Calculated properties

rhombohedral thallium bismuth telluride (TlBiTe<sub>2</sub>) [R-3m] / PW91 / stiffness matrix element C11: 60.24 GPa
cubic VNiP [F-43m] / SevenNet-l3i5 (machine-learned potential) / stiffness matrix element C11: 254.0 GPa / stiffness matrix element C12: 184.5 GPa / stiffness matrix element C44: -11.73 GPa
rock-salt indium arsenide / GFN1-xTB (tight binding) / stiffness matrix element C11: 297.6 GPa / stiffness matrix element C12: -8.86 GPa / stiffness matrix element C44: -5.80 GPa
cubic Rb<sub>2</sub>PbClF<sub>6</sub> [Fm-3m] / PET-MAD-S 1.6 (machine-learned potential) / stiffness matrix element C11: 4.63 GPa / stiffness matrix element C12: 29.06 GPa / stiffness matrix element C44: -3.21 GPa